* a-HfO₂ on a-InGa₃Zn₂O₈, O atom (bonded to 3 Hf at 2.05 to 2.11 Å; 4.0 Å from the defect's centre; 3.9 Å into the amorphous HfO2 from the interface) at an O vacancy (charge +2; 5.8 Å into the amorphous HfO2 from the interface) in a stack: r2SCAN ΔSCF on HSE06 geometries (remark: atoms' shifts narrowly missed their lab check; one small model of the interface; includes this model's interface dipole) ΔBE(O 1s) vs. the interior mean of defect-free amorphous InGa₃Zn₂O₈ -0.68 eV